r²SCAN predicts that Ti5Ir (space group Cmmm) has a lowest optical phonon at the zone centre (negative if imaginary) of 98.67 cm⁻¹.
WC+SOC gives sphalerite zinc selenide a computed smallest direct gap of 1.011 eV. Experimentally, ZnSe (F-43m) has a band gap of 2.67 eV (cubic, 300 K).
MS2 gives the barium platinum bismuth oxide BaPtBiO6 (space group P312, trigonal) a density of states within about 0.2 eV of the Fermi level of 0.879 states/eV per atom.
r2SCAN+D3(BJ) predicts that W2SnS3Se3 (space group Cm, monoclinic) has a volume of 21.0 Å³/atom.